Simulation summary

ordered Hf₀.₅Zr₀.₅O₂ (Pc), nitrogen on the oxygen site (N_O), at an O site coordinated by 2 Hf and 2 Zr (mean distance 2.19 Å), magnetic moment 1 μB in charge state +4 and 0 μB in charge state +3; hybrid DFT (HSE06) (remark: it has rearranged away from the named sites; one charge is never the lowest (negative U)); (4+/3+) transition level above the valence band 1.13 eV; (4+/3+) transition level below the conduction band 4.49 eV
monoclinic ZrO2 (P21/c), C on O's site next to Nb on Zr's site, in its lowest form at each charge; DD-r2SCAN (remark: not checked against measurements); (1−/2−) double acceptor level above the valence band 5.23 eV; ∂(ε(-1/-2) − E_VBM)/∂P 29 meV/GPa; ∂(E_CBM − ε(-1/-2))/∂P -27 meV/GPa
wurtzite AlN (P6₃mc), yttrium-titanium pair (Y_Al–Ti_Al), most favourable atomic arrangement for each defect charge; hybrid DFT (HSE06) (remark: not checked against measurements); (0/1−) acceptor level above the valence band 4.85 eV; ∂(ε(0/-1) − E_VBM)/∂P 12 meV/GPa; ∂(E_CBM − ε(0/-1))/∂P 31 meV/GPa
cubic La₂O₃, silicon on the oxygen site (Si_O); r2SCAN with HSE06 band edges (remark: r2SCAN misplaces the host's 4f levels; the host's gap may be too narrow); (0/2−) transition level above the valence band 4.28 eV; (0/2−) transition level below the conduction band 0.64 eV
an extra Zn atom in amorphous SrTiO3, mean over cells' lowest sites; r2SCAN+rVV10 on r2SCAN geometries (remark: not checked against measurements; a learned potential made the glass; a charge between them is left out, as it didn't stay on the guest); (2+/0) transition level above the valence band 3.04 eV
rutile SnO₂ (P4₂/mnm), gold on the tin site (Au_Sn), most favourable atomic arrangement for each defect charge; DFT (r2SCAN) (remark: not checked against measurements); (1+/0) donor level above the valence band 1.15 eV; ∂(ε(+1/0) − E_VBM)/∂P 20 meV/GPa; ∂(E_CBM − ε(+1/0))/∂P 34 meV/GPa
ordered Ga₀.₅Al₀.₅Sb (P-4m2), carbon in an interstitial position (Cᵢ), atomically ordered alloy; DD-RSH-CAM (remark: a lower state may be missing; spin-orbit coupling matters here, and is left out; a charge may not be stable; this method missed its lab check); (0/1−) acceptor level above the valence band 0.79 eV; (0/1−) acceptor level below the conduction band 0.37 eV
Si₂CN₄ (Aea2), aluminum on the carbon site (Al_C); DD-RSH-CAM (remark: the carriers may be the host's own; this method missed its lab check); (0/1−) acceptor level above the valence band 3.14 eV; (0/1−) acceptor level below the conduction band 4.32 eV